{"formula": "am-InGaZnO4", "case": "O atom (neighbours Ga at 1.87 Å (which has 4 O), Zn at 1.92 Å (3 O), Zn at 2.08 Å (4 O), Zn at 2.19 Å (5 O)), defect-free quenched configuration #8, spectral broadening 1 eV, measured ZnO peak used as the energy calibration standard", "xc": "LAK with a full core hole on r2SCAN geometries", "remark": "such values missed their lab check; a learned potential made the glass", "O K-edge onset energy (σ = 0.25 Mb) [eV]": 532.10, "spectral centroid Ec of the oxygen K-edge absorption in the range 528 to 548 eV [eV]": 538.62, "O K-edge NEXAFS peak position (1st of 2) [eV]": 534.1, "E_peak (O K-edge XAS, 2nd of 2 peaks) [eV]": 542.1}